{"compound": "hydroxylated m-ZrO2(-111) at a bridging OH coverage of 4.5 nm⁻²", "system": "Cl atom (in Cl2HHfO; bonded to Hf, and to Zr of the surface) of the adsorbed product of the step O-HfCl3* + H2O → O-HfCl2(OH)* + HCl (earlier: HfCl4 binds at O-H and loses Cl as HCl), adsorbate coverage of 0.75 per nm²", "method": "r2SCAN on r2SCAN+rVV10 geometries", "remark": "the product may have lower forms", "initial-state Bader charge of Cl (no core hole) [e]": -0.70, "QTAIM charge of Cl in the presence of the core hole, including the hole's charge [e]": 0.04, "Bader electrons gained by the adsorbate upon core-hole creation (overestimates the charge transfer)": 0.22}
{"compound": "adsorbate-free Ru(0001)", "system": "Cl atom (bonded to Nb) of intact adsorbed NbCl5, adsorbate coverage of 0.99 per nm²", "method": "r2SCAN on r2SCAN+rVV10 geometries", "initial-state Bader charge of Cl (no core hole) [e]": -0.57}